transition state of H penetration into the stepped Rh(211) surface, 15.5 hydrogen adatoms per square nanometer (11 per cell), all left on the surface but the most weakly bound, which is between its best surface site and its best buried site no deeper than 2.15 Å
functional: rev-vdW-DF2
H vib. freq. (fixed host, lower of 2 modes ⊥ to path): 1534 cm^-1
higher of the two H vibrational frequencies perpendicular to the path (host atoms fixed): 1629 cm^-1

the transition state for diffusion of H into the Ni-terminated δ-Ni2Si(100) surface, axes b < a < c, the most weakly bound atom of an adsorbed layer of 9.6 H atoms/nm² (5 per cell), with the others left on the surface, between its most stable site up to 2.15 Å deep and that 2.15 to 4.3 Å deep
functional: rev-vdW-DF2
H vib. freq. (fixed host, lower of 2 modes ⊥ to path): 1136 cm^-1
higher of the two H vibrational frequencies perpendicular to the path (host atoms fixed): 1852 cm^-1

transition state for diffusion of H into the ferromagnetic Co(0001) surface, 14.7 hydrogen adatoms per square nanometer (7 per cell), all left on the surface but the most weakly bound, which is between its best surface site and its best buried site no deeper than 2.15 Å
functional: rev-vdW-DF2
remark: the saddle leads to a state with another adatom moved
H vib. freq. (fixed host, lower of 2 modes ⊥ to path): 1672 cm^-1
higher of the two H vibrational frequencies perpendicular to the path (host atoms fixed): 1730 cm^-1

transition state for H diffusion into Ru(101̄1), H adlayer at 15.1 atoms nm⁻², 10 per cell, its weakest-bound atom between the most stable site no deeper than 2.15 Å and the most stable site 2.15–4.3 Å deep, other adatoms left on the surface
functional: rev-vdW-DF2
H vib. freq. (fixed host, lower of 2 modes ⊥ to path): 1625 cm^-1
higher of the two H vibrational frequencies perpendicular to the path (host atoms fixed): 1830 cm^-1